Simulation summary

| compound | symmetry | system | theory | mean nearest-neighbor separation [Å] | slab thickness d between the centres of the outermost atoms [Å] | shortest interatomic distance [Å] |
|---|---|---|---|---|---|---|
| AlB2-type TiB2 | P6/mmm | (11-20) surface, 7.5 Å film | PBEsol | 1.921 | 6.061 | 1.695 |